Calculations on the H-O interstitial pair in elemental rhodium in #225 (108-site cell, pair separation 2.20 Å, no common host neighbours, H with 3 and O with 4 Rh neighbours) with DFT-r2SCAN yield an excess relaxation volume of the pair over the two separated defects combined of 0.5 Å3, a maximum host-atom displacement of 0.27 Å, a H Bader charge of -0.09 e, a shortest hydrogen-rhodium distance of 1.73 Å, an O Bader charge of -0.85 e and a shortest oxygen-rhodium distance of 1.91 Å.